DFT results

iron [Fm-3m], (111) face, slab thickness = 13.8 Å by PW91 (remark: doubtful: it includes the strain energy of another functional's geometry) -> surface formation energy 2.72 J/m²; vs experiment: Fe (bcc, Im-3m): mean surface energy = 2.1 J/m²
vacancy-ordered double perovskite rubidium hexachloropalladate, (111) face, slab thickness = 22.8 Å by PET-OMAD-S (machine-learned potential) -> surface formation energy 0.07 J/m²
L10 PtCo [P4/mmm], (110) face, slab thickness = 5.6 Å by PBE -> vacuum work function 5.12 eV
SiGe3 [P-4m2], arsenic atom occupying a silicon lattice site, 1 out of 8 by GFN1-xTB (tight binding) -> calculated largest gap near EF 0.311 eV, calculated HOMO-LUMO gap 0.000 eV
CoMoSi [F-43m], neutral silicon vacancy, 24-atom cell, chemical potentials of the pure elements by MACE-MPA-0 (machine-learned potential) -> defect formation enthalpy ΔHf 3.19 eV
B2 MoTa by EAM (force field) -> enthalpy of mixing ΔH_mix with respect to pure Im-3m molybdenum and Im-3m tantalum -82.66 meV per atom
cubic SrTiO3 [Pm-3m], neutral O vacancy, 40-atom cell, from the pure elements by PBEsol -> defect formation enthalpy ΔHf 5.37 eV
WTaN2 [P-6m2] by PBEsol -> DOS within ~0.2 eV of EF 0.409 states/eV per atom, avg. Fermi velocity vF 5.563 10⁵ m/s
Zn5HgS4Se2 [Cm] by r²SCAN+D4 (remark: doubtful: it includes the strain energy of another functional's geometry) -> ΔHf -0.83 eV atom⁻¹
W2Se3Te, atomically thin sheet by PBE -> me* 0.38 mₑ
2H-gallium phosphide, neutral phosphorus vacancy, 36-atom supercell by PBEsol (remark: doubtful) -> total magnetization of the cell 0.332 μ_B, maximum local spin moment 0.017 μ_B
WSTe, atomically thin sheet by PBE (remark: doubtful) -> valence band maximum below the vacuum level 5.72 eV
CrGeTe2 [Pnnm], (001) face, slab thickness = 8.1 Å by LDA -> vacuum work function 4.51 eV
Al4CuRu [P4/nmm], platinum atom occupying a ruthenium lattice site, 1 out of 4 by MACE-MPA-0 (machine-learned potential) -> substitution energy E_sub -1.53 eV
CdZnBa2O2Se2 [Pm] by r2SCAN -> mean atomic volume 23.6 Å^3/atom
FeTiSr2O6 [Fm-3m], barium atom occupying a strontium lattice site, 1 out of 8 by HSE06 -> total magnetization of the cell 16 μ_B, maximum local spin moment 3.555 μ_B
CoPd [R-3m], (11-20) surface, 8.0 Å film by CHGNet 0.3.0 (machine-learned potential) -> surface formation energy 1.20 J/m²
2H-copper indium oxide [P63/mmc], neutral oxygen vacancy, 32-atom supercell by PBE -> calculated largest gap near EF 0.573 eV, calculated HOMO-LUMO gap 0.573 eV
Hg4MgTe5 [I-4m2], (100) face, slab thickness = 4.6 Å by PBEsol -> electron affinity χ 3.83 eV
dhcp aluminum, (0001) face, slab thickness = 11.8 Å by SCAN (remark: doubtful) -> DOS within ~0.2 eV of EF 0.461 states/eV per atom
GaIn4Sb5 [I-4m2] by r²SCAN+D3(BJ)-ATM (remark: doubtful: it includes the strain energy of another functional's geometry) -> ΔHf -0.20 eV atom⁻¹
SrSbBr [Fdd2], (100) face, slab thickness = 3.7 Å by SevenNet-0 (machine-learned potential) (remark: doubtful: the cells may differ in a second way, such as a distortion that only some of them made, so their differences needn't come from the stated change) -> surface formation energy -0.15 J/m²
PtCoGeSi [Pmn21], (100) face, slab thickness = 7.0 Å by MACE-MPA-0 (machine-learned potential) -> surface formation energy 1.59 J/m²
AlInN2 [Pmc21], (010) face, slab thickness = 11.5 Å by PBEsol -> average nearest-neighbor distance ⟨dNN⟩ 1.942 Å, separation of the film's two opposite outermost atomic planes 9.361 Å, smallest interatomic separation 1.884 Å